DFT results

* Cr$_4$MoTi (F$\bar{4}$3m, #216): r²SCAN (remark: metallic, and in good metals electrons carry most of the heat) B/G ratio 3.36, longitudinal speed of sound 6.76 km s⁻¹, transverse sound velocity 3.12 km s⁻¹, mean sound velocity v$_m$ 3.52 km s⁻¹, Debye temperature 445 K, κ$_{ph}$,min 1.3 W/(m K)
* Sr6Mn2RuO12 (C2/m): r²SCAN+U (remark: metallic, and in good metals electrons carry most of the heat) B/G ratio 1.99, longitudinal speed of sound 6.31 km s⁻¹, transverse sound velocity 3.46 km s⁻¹, mean sound velocity v$_m$ 3.86 km s⁻¹, Debye temperature 484 K, κ$_{ph}$,min 1.3 W/(m K)
* Pt3Ge4 (C2/m): r²SCAN (remark: metallic, and in good metals electrons carry most of the heat) B/G ratio 3.16, longitudinal speed of sound 3.94 km s⁻¹, transverse sound velocity 1.86 km s⁻¹, mean sound velocity v$_m$ 2.09 km s⁻¹, Debye temperature 239 K, κ$_{ph}$,min 0.63 W/(m K)
* IrScTiZn (F$\bar{4}$3m, #216): r²SCAN (remark: metallic, and in good metals electrons carry most of the heat) B/G ratio 3.09, longitudinal speed of sound 4.84 km s⁻¹, transverse sound velocity 2.30 km s⁻¹, mean sound velocity v$_m$ 2.59 km s⁻¹, Debye temperature 305 K, κ$_{ph}$,min 0.82 W/(m K)